Calculated properties

HSE12s run on SZr (space group P4/nmm, No. 129), Mg atom occupying a Zr lattice site, 12.5% Mg doping finished: density of states within about 0.4 eV of the Fermi level = 0.420 states/eV per atom
SevenNet-l3i5 (machine-learned potential) run on AgAu₃Cr₂Pd₂ (space group Fmmm, No. 69) finished: energy of formation = 0.0 eV per atom
hybrid DFT (HSE06) run on Ga₄In₄Mg (space group I4/mmm, No. 139), neutral antisite In on the Ga sublattice, 27-atom host supercell finished: density of states within about 0.4 eV of the Fermi level = 0.361 states/eV per atom
DFT (r2SCAN) run on LaMgSn (space group P31m, No. 157), neutral interstitial Sn, supercell size: 27 atoms, reference: pure elements finished: defect formation energy = 1.1 eV
hybrid DFT (HSE06) run on Sc4SiGe3O14 (space group R-3m) finished: median energy of the optical transitions = 10.51 eV
DFT (LDA) run on Y2IrRh3Ge4 (space group P-4m2), neutral Ir interstitial, 30-atom cell, from the pure elements (remark: doubtful: it includes the strain energy of another functional's geometry) finished: defect formation energy = 1.9 eV
HSEsol run on TaWS2Se2, neutral Se vacancy (next to 1 Ta and 2 W) in a sheet, 36-atom cell finished: density of states within about 0.4 eV of the Fermi level = 0.283 states/eV per atom
DFT (r2SCAN) run on Ag₂BaSe₂SiTe₂ (space group C2, No. 5), (1 0 0)-oriented surface, 7.3 Å thick layer finished: surface energy = 0.2 J/m²
DFT-PBEsol run on AlB2-type B₂Nb, Ru atom occupying a Nb lattice site, 12.5% Ru doping finished: density of states within about 0.4 eV of the Fermi level = 0.331 states/eV per atom
HSE06+D3(BJ) run on HfS₄Sn (space group P-3m1, No. 164) finished: calculated widest gap near the Fermi level = 1.958 eV, calculated gap between filled and empty levels = 1.958 eV
DFT (r2SCAN) run on GeHfPd (space group P6₃mc, No. 186), neutral antisite Ge on the Pd sublattice, supercell size: 36 atoms, reference: pure elements finished: defect formation energy = 2.6 eV
rSCAN run on Al₃N₈Sc₅ (space group P4mm, No. 99), neutral N vacancy defect (site 5 of 6), 32-atom host supercell (remark: doubtful) finished: net spin moment of the cell = 0.457 μB, largest spin moment on one atom = 0.068 μB